Compound & Space group & System & Functional & Remark & Typical d_NN(N–N) [Å] & Typical nearest-neighbor distance from N to Si [Å] & Typical nearest-neighbor distance from N to Ti [Å] & Typical d_NN(Si–Si) [Å] & Typical nearest-neighbor distance from Si to Ti [Å] & Typical d_NN(Ti–Ti) [Å] \\
\hline
orthorhombic titanium monosilicide & Pnma & N randomly substituted for Si, 6.2 defects per 100 lattice sites, i.e. 12% of the Si sublattice & DFT (PBEsol) & many defects may have changed form on relaxing & 3.44 & 2.89 & 1.94 & 2.38 & 2.51 & 3.02 \\